With r²SCAN, we obtain for Zr$_{2}$Nb$_{3}$Si$_{4}$ (No. 14) a ΔH$_{f}$ of -0.92 eV/atom.